## Mn$_2$TiSn (Fm-3m), (311) surface
DFT (r2SCAN) results
surface energy: 1.49 J m⁻²

## Ge$_3$N$_4$ (germanium nitride) (Fddd), (111) surface
DFT (r2SCAN) results
surface energy: 1.36 J m⁻²

## LiZn2ScS4 (Pmn21), (110) surface
r2SCAN+rVV10 results
surface energy: 0.51 J m⁻²

## CdCr$_2$SeS$_3$ (Imm2), (110) surface
DFT (r2SCAN) results
surface energy: 0.70 J m⁻²

## Nb$_6$VGe (Pm-3), (221) surface
DFT (r2SCAN) results
surface energy: 2.37 J m⁻²

## Tl$_2$RaGeTe$_4$ (P-42$_1$c), (110) surface
DFT (r2SCAN) results
surface energy: 0.17 J m⁻²

## Mn$_2$FeS$_3$ (I4/mmm), (001) surface
DFT (r2SCAN) results
surface energy: 0.42 J m⁻²

## Ti2N2S (P63/mmc), (0001) surface
DFT (r2SCAN) results
surface energy: 0.77 J m⁻²